Simulation summary

Q: What does r²SCAN give for Ta2P3 [P-6m2] (at the lattice parameters of Mo2P3)?
A: The DOS within ~0.2 eV of EF is 0.576 states/eV per atom.

Q: What does r2SCAN+D4 give for ordered Mg0.5Zn3.5S3O [P3m1]?
A: The average electronic part of the relative permittivity is 5.089, the mean long-wavelength refractive index is 2.256 and the birefringence (ne − no) is 0.046.

Q: What does r²SCAN give for CoFe2 [C2/m]?
A: The DOS within ~0.4 eV of EF is 0.369 states/eV per atom, the spin polarization P close to the Fermi level is -32.59 % and the largest local magnetic moment (spin contribution) is 2.939 μB.

Q: What does HSE give for VZr2B4 [Immm] (biaxially strained by -1.2% in the (001) plane)?
A: The DOS within ~0.2 eV of EF is 0.337 states/eV per atom, the ΔE vs. the undeformed cell is 3.511 meV per atom and the direction-averaged in-plane stress σip (positive for tension) is -4.298 GPa.

Q: What does r²SCAN give for Al3PAsSb [Cm]?
A: The lattice parameter a is 13.53 angstrom, the cell length b is 4.080 angstrom, the length of lattice vector c is 5.768 angstrom, the calculated density is 3.557 g cm⁻³, the average nearest-neighbour interatomic distance is 2.439 angstrom and the β angle of the conventional unit cell is 115.2 °.

Q: What does DFT-LDA give for VF2Cl2 [P2/c] (pressurized to 6 GPa)?
A: The DOS within ~0.2 eV of EF is 0.660 states/eV per atom, the spin polarization P close to the Fermi level is 100 % and the largest local magnetic moment (spin contribution) is 1.129 μB.

Q: What does rVV10 give for BiF3 [Cmcm]?
A: The lowest zone-centre optic mode frequency (negative when imaginary) is 44.45 1/cm.

Q: What does HSE give for Zr2VSi2Ge [Cmmm]?
A: The heat of formation is -0.49 eV per atom.